First-principles data

## Sr3SbSe4 [I4/mmm]
r²SCAN+rVV10 results
interband ε2 (3 eV): 1.6
interband ε2 (5 eV): 4.5

## SmNi2As2 [P4/nmm]
r2SCAN results
interband ε2 (0.5 eV): 59
interband ε2 (0.75 eV): 50
interband ε2 (1 eV): 34
interband ε2 (1.25 eV): 21
interband ε2 (1.5 eV): 16
interband ε2 (2 eV): 16